Computed values

[r²SCAN with spin-orbit coupling] ordered MgSnSb₁.₅P₀.₅ (space group C2, #5): split-off energy of the valence edge in r2SCAN = 0.519 eV, spin splitting at the valence edge in r2SCAN = 12 meV, linear coefficient of the valence edge's spin splitting in r2SCAN = 0.61 eV Å, share of Rashba's pattern in the valence edge's spins in r2SCAN = 62 %, share of the valence edge's spins on one axis in r2SCAN = 92 %
[r²SCAN+rVV10] Bi₃AsTe₂ (space group C2/c, #15): density = 8.60 g/cm³, energy above competing phases = 121 meV/atom, cohesive energy = 2.67 eV/atom, states at Fermi level = 0.47 per eV per atom
[r²SCAN, Reuss's bound at 300 K] Ga₅Pd₂Sc₅ (space group Immm, #71): Reuss bulk modulus at 300 K by r2SCAN = 92.4 GPa
[r²SCAN+rVV10] ordered Hg₀.₈Cd₀.₂Se (space group I4̄m2, #119): elongation of the equilibrium shape = 1, flatness of the equilibrium shape = 1.318, mean surface energy of the equilibrium shape = 0.32 J/m², formation energy of a 5 nm particle = -0.250 eV per atom, sphericity of the equilibrium shape = 0.91
[r²SCAN+rVV10] TaFeSe₃ (space group P2₁/m, #11): formation energy = -0.7 eV/atom
[r²SCAN+U] VHfO₄ (010) (space group P2/c, #13), on: cation: adsorption energy of CO on a metal or metalloid ion = -0.38 eV, adsorption energy of H2O on a metal or metalloid ion = -1.08 eV, adsorption energy of CO on a metal or metalloid ion less that of H2O = 0.70 eV
[r²SCAN+rVV10] BeHgSe₂ (space group I4̄2d, #122), neutral vacancy on the Se sublattice (V_Se), in the selenium-rich limit: formation energy = 2.1 eV
[HSE] CaLiN (space group Pnma, #62): calculated band gap = 2.4 eV
[DD-r²SCANH with spin-orbit coupling] Cd3ZnSe4 (space group P-43m): calculated band gap = 1.9 eV
[r²SCAN+rVV10] ilmenite-type zinc tin trioxide (011̄2): semilocal ionisation energy = 6.90 eV, semilocal electron affinity = 4.70 eV
[r²SCAN+rVV10] CuC₆O₄N₆H₄ (space group P2₁/c, #14) (remark: the magnetic order is undecided): largest atomic moment = 0.68 μB, magnetisation = 0.06 T, lead of parallel spins over the best other order = 0.0 meV per magnetic atom
[r²SCAN+D4] InYSe₃ (space group R3m, #160): shear modulus = 18 GPa, Young's modulus = 45 GPa